Simulation summary

When CaCu3O4 (Cmmm) (at 300 K) is calculated with r2SCAN meta-GGA, the lattice thermal conductivity is 6.1 W/(m K), the isotopically pure lattice thermal conductivity is 6.1 W/(m K), the lattice thermal conductivity in 100 nm grains is 4.9 W/(m K), the lattice thermal diffusivity is 2.1 mm²/s, the isochoric heat capacity is 2.83 MJ/(m³ K) and the heat capacity weighted anharmonic linewidth percent of frequency is 4.1.